Simulation summary

optB88-vdW run on AlIn2Ca3 (P4/mmm) finished: electronic density of states near the Fermi level (within about 0.2 eV) = 0.503 states/eV per atom
PET-OMat-S (machine-learned potential) run on PdRuAs (F-43m) finished: heat of formation = -0.19 eV atom⁻¹
GAM run on Pd2CuCo9 (Immm) finished: heat of formation = 0.10 eV atom⁻¹
MACE-MPA-0 (machine-learned potential) run on pyrochlore V2Lu2O7 (Fd-3m), -1.2% uniaxial strain along [110] finished: E_strained − E_unstrained = 1.114 meV atom⁻¹, stress along the uniaxial loading direction (positive for tension) = -2.645 GPa
HSE run on CrZnF6 (R-3), +1.2% uniaxial strain along [0001] finished: net spin moment = 0.25 μB per atom
HSE run on KNa2AuO2 (Pnnm) finished: heat of formation = -1.07 eV atom⁻¹
HSE run on BaAlGaSn2 (I-4m2) finished: theoretical bandgap energy = 0.00 eV
GGA-PBEsol run on ordered Nb0.5Ta0.5Mo2 (Cmmm), +3% shear strain between [100] and [001] (remark: without LO-TO splitting) finished: top zone-centre optical mode = 270 cm^-1
GGA-PBEsol run on CuAcSO6 (P312) (remark: without LO-TO splitting) finished: top zone-centre optical mode = 752 cm^-1
r²SCAN run on γ-CsPbI3 (Pnma), -0.8% uniaxial strain along [100] (remark: without LO-TO splitting) finished: top zone-centre optical mode = 116 cm^-1
M08-HX run on TiSnO4 (I-4m2) finished: theoretical smallest direct gap = 7.768 eV
rMS-RPBEl run on AlZn2Nb (P4/mmm) finished: V/N = 15.0 Å3/atom
HSE06+D3(BJ) run on VClBr3 (Pmn21), at 2 GPa finished: theoretical bandgap energy = 1.82 eV
TASK run on HgCuNaGeSSe3 (P1) finished: hole eff. mass (directional harmonic avg.) = 0.571 m0
r²SCAN run on Li3Fr2I4Br (C2/m) finished: theoretical bandgap energy = 4.39 eV
HSE run on RuScBa2O6 (Fm-3m) (remark: not the ground state) finished: heat of formation = -2.58 eV atom⁻¹
GGA-PBEsol run on ordered Cd0.625Hg0.375S (P3m1), -2% biaxial strain in the (0001) plane finished: V/N = 24.4 Å3/atom
HSE run on AlGa2InSb4 (Amm2) finished: heat of formation = -0.24 eV atom⁻¹
r²SCAN+rVV10 run on RhNaTe2 (P-3m1) (remark: doubtful: it includes the strain energy of another functional's geometry) finished: heat of formation = -0.69 eV atom⁻¹
PET-OMat-S (machine-learned potential) run on WNb2ZrP4 (Pmm2) finished: lowest Γ-point phonon frequency excluding acoustic modes (imaginary reported as negative) = 80.92 cm^-1
SOGGA run on Mn2SrNAs (Cmcm) finished: net spin moment = 0.00 μB per atom
HSE run on Mg2ScPd2 (C2/m), +1.6% uniaxial strain along [001] finished: theoretical bandgap energy = 0.00 eV
HSE run on ZnPt2Rh (I-4m2) finished: electronic density of states near the Fermi level (within about 0.2 eV) = 0.957 states/eV per atom, avg. Fermi velocity v_F = 2.738 10⁵ m/s
r²SCAN run on Zn2Zr7HfMg2 (I4mm), +2% uniaxial strain along [001] finished: electronic density of states near the Fermi level (within about 0.4 eV) = 0.816 states/eV per atom, E_strained − E_unstrained = 1.102 meV atom⁻¹, stress along the uniaxial loading direction (positive for tension) = 0.676 GPa